Computed values

Calculations on a pair made of a Sr dopant on a Hf site and a F interstitial (Sr_Hf–F_i) in baddeleyite-type HfO2 (charge -3, atom: Sr with 7 O at 2.31 to 2.52 Å and 1 F at 2.48 Å, part of the defect) with HSE06 ΔSCF on r²SCAN geometries (remark: such values missed their lab check, which had only other elements) yield a core-level Sr 3d binding-energy shift (relative to Sr on Hf's site at charge -2) of 0.10 eV.